{"compound": "orthorhombic HfO2", "space_group": "Pca2_1", "system": "N–Ta defect pair (N_O–Ta_Hf), charge +1, spin 1/2, on the O site with 3 Hf at a mean 2.10 Å, about C1 symmetry, nucleus: Ta with 1 N at 2.00 Å and 6 O at 2.02 to 2.15 Å, part of the defect, 2.0 Å from the atom with the most spin", "method": "DD-PBE0 on HSE06 geometries", "remark": "transition-metal guests' couplings missed their lab check; the electron may be partly the host's own; the isotropic part lacks core polarization", "axial ¹⁸¹Ta hyperfine coupling b (A∥ = a + 2b) [MHz]": 2.33}